Relaxed structures from a DFT study of Mo(CH2CHCH2)Cp(CO)2 adsorbed on Mo(110) precovered with 11.4 O per nm²

They can include metastable forms and reference structures, such as a clean host or a free molecule. Learned potentials proposed many of the starting structures, and made any amorphous part.

A slab (C10H10Mo101O22), relaxed in rev-vdW-DF2 with the first 50 atoms held:
143
Lattice="13.6343 0 0 -4.5448 12.8545 0 0 0 27.5" pbc="T T F"
Mo 0 0 6
Mo 2.727 0 6
Mo 5.454 0 6
Mo 8.181 0 6
Mo 10.907 0 6
Mo -0.909 2.571 6
Mo 1.818 2.571 6
Mo 4.545 2.571 6
Mo 7.272 2.571 6
Mo 9.998 2.571 6
Mo -1.818 5.142 6
Mo 0.909 5.142 6
Mo 3.636 5.142 6
Mo 6.363 5.142 6
Mo 9.089 5.142 6
Mo -2.727 7.713 6
Mo 0 7.713 6
Mo 2.727 7.713 6
Mo 5.454 7.713 6
Mo 8.181 7.713 6
Mo -3.636 10.284 6
Mo -0.909 10.284 6
Mo 1.818 10.284 6
Mo 4.545 10.284 6
Mo 7.272 10.284 6
Mo 0.909 1.286 8.226
Mo 3.636 1.286 8.226
Mo 6.363 1.286 8.226
Mo 9.089 1.286 8.226
Mo 11.816 1.286 8.226
Mo 0 3.856 8.226
Mo 2.727 3.856 8.226
Mo 5.454 3.856 8.226
Mo 8.181 3.856 8.226
Mo 10.907 3.856 8.226
Mo -0.909 6.427 8.226
Mo 1.818 6.427 8.226
Mo 4.545 6.427 8.226
Mo 7.272 6.427 8.226
Mo 9.999 6.427 8.226
Mo -1.818 8.998 8.226
Mo 0.909 8.998 8.226
Mo 3.636 8.998 8.226
Mo 6.363 8.998 8.226
Mo 9.089 8.998 8.226
Mo -2.727 11.569 8.226
Mo 0 11.569 8.226
Mo 2.727 11.569 8.226
Mo 5.454 11.569 8.226
Mo 8.181 11.569 8.226
Mo 5.413 0.004 10.447
Mo 10.867 0.008 10.44
Mo 1.717 2.569 10.422
Mo 4.446 2.569 10.427
Mo 12.632 2.572 10.419
Mo 11.757 5.158 10.432
Mo -2.67 7.747 10.44
Mo 1.835 10.304 10.437
Mo 4.564 10.296 10.445
Mo 7.305 10.292 10.437
Mo 9.054 12.852 10.448
Mo 8.144 0.006 10.451
Mo 7.176 2.581 10.451
Mo 9.897 2.582 10.473
Mo 0.84 5.17 10.457
Mo 3.578 5.171 10.465
Mo 6.33 5.181 10.479
Mo 9.062 5.154 10.522
Mo 0.042 7.719 10.465
Mo 2.763 7.709 10.503
Mo 5.511 7.712 10.523
Mo 8.267 7.724 10.504
Mo -3.629 10.292 10.451
Mo -0.908 10.296 10.462
Mo -1.859 12.853 10.456
Mo -0.437 3.847 12.611
Mo 2.293 3.831 12.606
Mo 5.027 3.82 12.616
Mo 0.995 9.145 12.646
Mo 6.454 9.132 12.646
Mo 3.424 1.34 12.705
Mo 6.144 1.329 12.705
Mo 8.863 1.298 12.704
Mo 11.617 1.318 12.663
Mo 0.704 1.354 12.687
Mo 7.747 3.804 12.71
Mo 10.426 6.582 12.684
Mo -1.743 9.148 12.657
Mo 3.707 9.132 12.675
Mo 5.417 11.633 12.699
Mo 8.147 11.635 12.677
Mo -2.785 11.682 12.676
Mo -0.056 11.687 12.689
Mo 2.661 11.665 12.697
Mo 10.508 3.77 12.751
Mo -0.527 6.519 12.781
Mo 7.58 6.554 12.825
Mo 2.215 6.46 12.92
Mo 4.908 6.465 12.917
Mo 9.173 9.053 12.86
O -1.819 5.173 13.614
O 0.918 5.025 13.681
O 3.616 5.05 13.698
O 6.308 5.062 13.697
O -0.339 10.007 13.843
O 10.297 2.141 13.903
O 7.508 2.186 13.926
O -0.638 2.273 13.869
O 2.075 2.275 13.887
O 4.799 2.265 13.9
C 9.072 5.556 13.903
O 0.799 7.543 13.864
O 3.574 7.543 13.941
O 6.253 7.582 13.91
O 2.387 10.019 13.875
O 5.141 9.997 13.878
O 4.071 12.519 13.904
O -4.107 12.611 13.878
O -1.399 12.569 13.904
O 1.328 12.556 13.909
O 6.821 12.558 13.866
O 9.147 4.268 14.257
C -3.001 9.957 14.505
C 8.131 10.162 14.7
H -2.869 11.002 14.847
H -2.164 9.381 14.938
C 9.333 9.367 14.95
H 8.214 11.223 14.981
H 7.193 9.747 15.087
Mo 8.97 7.141 15.293
C 10.874 6.796 15.559
H 7.133 4.75 15.941
O -1.705 6.602 16.02
H 9.518 8.882 15.977
H 5.893 7.142 16.162
C 7.536 5.632 16.434
C 6.872 6.892 16.558
C 8.787 5.709 17.105
H 9.502 4.9 17.224
C 7.727 7.766 17.256
H 7.516 8.805 17.503
C 8.923 7.046 17.599
H 9.756 7.427 18.185

A slab (C10H10Mo101O22), relaxed in rev-vdW-DF2 with the first 50 atoms held:
143
Lattice="13.6343 0 0 -4.5448 12.8545 0 0 0 27.5" pbc="T T F"
Mo 0 0 6
Mo 2.727 0 6
Mo 5.454 0 6
Mo 8.181 0 6
Mo 10.907 0 6
Mo -0.909 2.571 6
Mo 1.818 2.571 6
Mo 4.545 2.571 6
Mo 7.272 2.571 6
Mo 9.998 2.571 6
Mo -1.818 5.142 6
Mo 0.909 5.142 6
Mo 3.636 5.142 6
Mo 6.363 5.142 6
Mo 9.089 5.142 6
Mo -2.727 7.713 6
Mo 0 7.713 6
Mo 2.727 7.713 6
Mo 5.454 7.713 6
Mo 8.181 7.713 6
Mo -3.636 10.284 6
Mo -0.909 10.284 6
Mo 1.818 10.284 6
Mo 4.545 10.284 6
Mo 7.272 10.284 6
Mo 0.909 1.286 8.226
Mo 3.636 1.286 8.226
Mo 6.363 1.286 8.226
Mo 9.089 1.286 8.226
Mo 11.816 1.286 8.226
Mo 0 3.856 8.226
Mo 2.727 3.856 8.226
Mo 5.454 3.856 8.226
Mo 8.181 3.856 8.226
Mo 10.907 3.856 8.226
Mo -0.909 6.427 8.226
Mo 1.818 6.427 8.226
Mo 4.545 6.427 8.226
Mo 7.272 6.427 8.226
Mo 9.999 6.427 8.226
Mo -1.818 8.998 8.226
Mo 0.909 8.998 8.226
Mo 3.636 8.998 8.226
Mo 6.363 8.998 8.226
Mo 9.089 8.998 8.226
Mo -2.727 11.569 8.226
Mo 0 11.569 8.226
Mo 2.727 11.569 8.226
Mo 5.454 11.569 8.226
Mo 8.181 11.569 8.226
Mo 5.413 0.004 10.447
Mo 10.867 0.008 10.44
Mo 1.717 2.569 10.422
Mo 4.445 2.569 10.427
Mo 12.632 2.572 10.419
Mo 11.757 5.158 10.432
Mo -2.67 7.747 10.44
Mo 1.835 10.304 10.437
Mo 4.564 10.296 10.445
Mo 7.305 10.292 10.438
Mo 9.054 12.852 10.448
Mo 8.144 0.006 10.451
Mo 7.176 2.581 10.451
Mo 9.897 2.582 10.473
Mo 0.84 5.17 10.457
Mo 3.578 5.171 10.465
Mo 6.33 5.181 10.479
Mo 9.062 5.154 10.522
Mo 0.042 7.719 10.465
Mo 2.763 7.709 10.503
Mo 5.511 7.712 10.523
Mo 8.267 7.724 10.504
Mo -3.629 10.292 10.451
Mo -0.908 10.296 10.462
Mo -1.86 12.853 10.456
Mo -0.437 3.847 12.611
Mo 2.293 3.831 12.606
Mo 5.027 3.82 12.615
Mo 0.995 9.145 12.646
Mo 6.454 9.132 12.647
Mo 3.424 1.339 12.705
Mo 6.144 1.329 12.705
Mo 8.863 1.298 12.704
Mo 11.617 1.318 12.663
Mo 0.704 1.354 12.687
Mo 7.747 3.804 12.709
Mo 10.426 6.583 12.684
Mo -1.743 9.148 12.657
Mo 3.708 9.132 12.675
Mo 5.418 11.633 12.699
Mo 8.147 11.635 12.678
Mo -2.785 11.682 12.676
Mo -0.056 11.688 12.689
Mo 2.661 11.665 12.697
Mo 10.507 3.771 12.752
Mo -0.527 6.52 12.781
Mo 7.58 6.554 12.825
Mo 2.214 6.459 12.92
Mo 4.907 6.465 12.917
Mo 9.173 9.054 12.859
O -1.82 5.174 13.614
O 0.918 5.025 13.681
O 3.616 5.05 13.698
O 6.308 5.062 13.696
O -0.339 10.007 13.843
O 10.297 2.141 13.904
O 7.508 2.187 13.926
O -0.638 2.274 13.869
O 2.074 2.275 13.887
O 4.799 2.265 13.899
C 9.071 5.557 13.903
O 0.798 7.543 13.864
O 3.573 7.542 13.941
O 6.252 7.582 13.91
O 2.387 10.019 13.875
O 5.141 9.997 13.878
O 4.071 12.519 13.904
O -4.107 12.612 13.878
O -1.399 12.569 13.904
O 1.328 12.556 13.909
O 6.821 12.557 13.867
O 9.145 4.269 14.257
C -2.999 9.957 14.504
C 8.133 10.162 14.701
H -2.869 11.003 14.846
H -2.162 9.382 14.938
C 9.336 9.366 14.949
H 8.218 11.223 14.982
H 7.196 9.748 15.089
Mo 8.97 7.142 15.294
C 10.873 6.79 15.563
H 7.085 4.787 15.926
O -1.708 6.592 16.025
H 9.523 8.88 15.976
H 5.9 7.203 16.177
C 7.51 5.654 16.426
C 6.874 6.927 16.567
C 8.765 5.696 17.093
H 9.463 4.871 17.198
C 7.751 7.773 17.272
H 7.565 8.814 17.531
C 8.932 7.024 17.601
H 9.776 7.381 18.186

A slab (C10H10Mo101O22, net moment 0.4 μB), relaxed in rev-vdW-DF2 with the first 50 atoms held:
143
Lattice="13.6343 0 0 -4.5448 12.8545 0 0 0 27.5" pbc="T T F"
Mo 0 0 6
Mo 2.727 0 6
Mo 5.454 0 6
Mo 8.181 0 6
Mo 10.907 0 6
Mo -0.909 2.571 6
Mo 1.818 2.571 6
Mo 4.545 2.571 6
Mo 7.272 2.571 6
Mo 9.998 2.571 6
Mo -1.818 5.142 6
Mo 0.909 5.142 6
Mo 3.636 5.142 6
Mo 6.363 5.142 6
Mo 9.089 5.142 6
Mo -2.727 7.713 6
Mo 0 7.713 6
Mo 2.727 7.713 6
Mo 5.454 7.713 6
Mo 8.181 7.713 6
Mo -3.636 10.284 6
Mo -0.909 10.284 6
Mo 1.818 10.284 6
Mo 4.545 10.284 6
Mo 7.272 10.284 6
Mo 0.909 1.286 8.226
Mo 3.636 1.286 8.226
Mo 6.363 1.286 8.226
Mo 9.089 1.286 8.226
Mo 11.816 1.286 8.226
Mo 0 3.856 8.226
Mo 2.727 3.856 8.226
Mo 5.454 3.856 8.226
Mo 8.181 3.856 8.226
Mo 10.907 3.856 8.226
Mo -0.909 6.427 8.226
Mo 1.818 6.427 8.226
Mo 4.545 6.427 8.226
Mo 7.272 6.427 8.226
Mo 9.999 6.427 8.226
Mo -1.818 8.998 8.226
Mo 0.909 8.998 8.226
Mo 3.636 8.998 8.226
Mo 6.363 8.998 8.226
Mo 9.089 8.998 8.226
Mo -2.727 11.569 8.226
Mo 0 11.569 8.226
Mo 2.727 11.569 8.226
Mo 5.454 11.569 8.226
Mo 8.181 11.569 8.226
Mo 2.724 0.046 10.431
Mo 1.818 2.615 10.445
Mo -1.795 5.132 10.436
Mo -0.007 7.755 10.431
Mo -3.588 10.255 10.447
Mo -0.915 10.331 10.432
Mo -4.486 12.816 10.436
Mo 5.451 0.002 10.484
Mo 7.284 2.529 10.466
Mo 10.034 2.485 10.453
Mo -0.859 2.552 10.483
Mo 4.549 2.585 10.473
Mo 6.375 5.106 10.467
Mo 9.12 5.06 10.456
Mo 0.894 5.171 10.473
Mo 3.634 5.158 10.465
Mo 8.222 7.626 10.466
Mo -2.685 7.694 10.454
Mo 2.719 7.713 10.483
Mo 5.473 7.675 10.468
Mo 4.566 10.243 10.469
Mo 7.315 10.204 10.454
Mo 1.815 10.285 10.481
Mo 3.656 12.812 10.467
Mo 6.427 12.777 10.474
Mo 12.012 0.962 12.637
Mo 8.342 11.14 12.646
Mo 9.209 1.088 12.719
Mo 6.474 1.263 12.732
Mo 3.695 1.424 12.65
Mo 1.024 1.52 12.701
Mo 10.96 3.447 12.672
Mo 8.27 3.66 12.723
Mo 5.539 3.839 12.73
Mo 2.756 4.023 12.698
Mo -0.082 4.076 12.685
Mo 10.106 5.998 12.683
Mo 7.389 6.235 12.726
Mo 4.632 6.403 12.726
Mo 1.813 6.606 12.675
Mo -0.916 6.672 12.661
Mo 9.232 8.567 12.685
Mo 6.495 8.813 12.715
Mo 3.744 8.988 12.718
Mo -1.806 9.249 12.659
Mo 0.895 9.171 12.67
Mo 5.6 11.402 12.718
Mo 2.841 11.553 12.72
Mo 0.004 11.724 12.669
Mo -2.72 11.834 12.669
O -4.504 12.843 13.649
O -1.69 4.997 13.654
O -2.592 7.617 13.651
O -3.526 10.214 13.652
O 1.235 3.15 13.849
O 10.612 0.186 13.881
O 7.765 0.312 13.94
O 4.956 0.451 13.87
O 9.617 2.705 13.927
O 6.832 2.88 13.939
O 4.04 3.004 13.874
O 8.71 5.275 13.929
O 5.923 5.458 13.931
O 3.099 5.658 13.889
O 7.818 7.854 13.929
O 5.033 8.039 13.926
O 2.206 8.21 13.857
O 6.922 10.44 13.915
O 4.143 10.614 13.921
O 1.312 10.761 13.859
H 7.958 9.72 15.685
H 5.307 9.1 15.979
H 5.883 11.741 15.993
C 8.534 9.668 16.611
H 8.908 11.799 16.638
C 5.273 9.758 16.846
H 8.061 7.581 16.911
C 5.573 11.151 16.854
C 9.029 10.862 17.186
C 8.546 8.459 17.343
H -3.752 10.827 17.866
H 9.358 8.253 18.043
C 4.914 9.377 18.169
C 5.401 11.635 18.178
Mo 7.138 10.07 18.313
H 4.609 8.382 18.483
H 5.533 12.664 18.503
C 4.994 10.539 19.004
C 8.026 11.269 19.597
C 7.425 8.695 19.694
H 4.742 10.59 20.06
O 8.503 12.001 20.362
O 7.548 7.887 20.518

A slab (Mo100O20), relaxed in rev-vdW-DF2 with the first 50 atoms held:
120
Lattice="13.6343 0 0 -4.5448 12.8545 0 0 0 27.5" pbc="T T F"
Mo 0 0 6
Mo 2.727 0 6
Mo 5.454 0 6
Mo 8.181 0 6
Mo 10.907 0 6
Mo -0.909 2.571 6
Mo 1.818 2.571 6
Mo 4.545 2.571 6
Mo 7.272 2.571 6
Mo 9.998 2.571 6
Mo -1.818 5.142 6
Mo 0.909 5.142 6
Mo 3.636 5.142 6
Mo 6.363 5.142 6
Mo 9.089 5.142 6
Mo -2.727 7.713 6
Mo 0 7.713 6
Mo 2.727 7.713 6
Mo 5.454 7.713 6
Mo 8.181 7.713 6
Mo -3.636 10.284 6
Mo -0.909 10.284 6
Mo 1.818 10.284 6
Mo 4.545 10.284 6
Mo 7.272 10.284 6
Mo 0.909 1.286 8.226
Mo 3.636 1.286 8.226
Mo 6.363 1.286 8.226
Mo 9.089 1.286 8.226
Mo 11.816 1.286 8.226
Mo 0 3.856 8.226
Mo 2.727 3.856 8.226
Mo 5.454 3.856 8.226
Mo 8.181 3.856 8.226
Mo 10.907 3.856 8.226
Mo -0.909 6.427 8.226
Mo 1.818 6.427 8.226
Mo 4.545 6.427 8.226
Mo 7.272 6.427 8.226
Mo 9.999 6.427 8.226
Mo -1.818 8.998 8.226
Mo 0.909 8.998 8.226
Mo 3.636 8.998 8.226
Mo 6.363 8.998 8.226
Mo 9.089 8.998 8.226
Mo -2.727 11.569 8.226
Mo 0 11.569 8.226
Mo 2.727 11.569 8.226
Mo 5.454 11.569 8.226
Mo 8.181 11.569 8.226
Mo 1.717 2.564 10.44
Mo 4.457 2.577 10.443
Mo 12.633 2.563 10.449
Mo 11.777 5.13 10.415
Mo -2.669 7.704 10.44
Mo 8.228 7.731 10.431
Mo -3.631 10.28 10.434
Mo 7.268 10.304 10.415
Mo 5.428 0.01 10.466
Mo 8.151 0.013 10.46
Mo 10.867 0.004 10.453
Mo 7.193 2.6 10.462
Mo 9.917 2.572 10.463
Mo 0.851 5.165 10.471
Mo 3.576 5.178 10.48
Mo 6.315 5.191 10.476
Mo 9.078 5.158 10.454
Mo 0.033 7.711 10.476
Mo 2.76 7.714 10.519
Mo 5.49 7.717 10.539
Mo -0.901 10.285 10.459
Mo 1.84 10.304 10.45
Mo 4.562 10.298 10.457
Mo -1.855 12.849 10.466
Mo 9.041 12.843 10.471
Mo 9.211 9.064 12.526
Mo 2.302 3.834 12.627
Mo 5.039 3.824 12.628
Mo 7.877 3.879 12.612
Mo 10.19 6.51 12.586
Mo -1.78 9.142 12.637
Mo 3.45 1.35 12.716
Mo 6.189 1.34 12.73
Mo 8.898 1.301 12.713
Mo 11.626 1.316 12.7
Mo 0.722 1.359 12.716
Mo 10.533 3.803 12.715
Mo -0.439 3.853 12.653
Mo 7.595 6.524 12.682
Mo 0.979 9.145 12.665
Mo 3.719 9.122 12.694
Mo 6.504 9.075 12.658
Mo 5.455 11.615 12.714
Mo 8.197 11.599 12.667
Mo -2.753 11.674 12.655
Mo -0.039 11.677 12.713
Mo 2.685 11.657 12.717
Mo -0.578 6.535 12.796
Mo 2.219 6.453 12.948
Mo 4.971 6.461 13.018
O 11.64 5.316 13.617
O 0.906 5.024 13.704
O 6.425 5.04 13.663
O 3.631 5.062 13.716
O -0.457 9.986 13.849
O -0.622 2.267 13.896
O 2.104 2.268 13.907
O 4.836 2.269 13.907
O 7.582 2.317 13.874
O 10.292 2.27 13.913
O 0.776 7.529 13.855
O 2.384 10.006 13.888
O 5.204 9.964 13.872
O -4.082 12.53 13.864
O -1.405 12.548 13.896
O 4.102 12.529 13.914
O 6.885 12.504 13.877
O 1.349 12.568 13.922
O 3.591 7.533 13.959
O 6.411 7.545 13.956
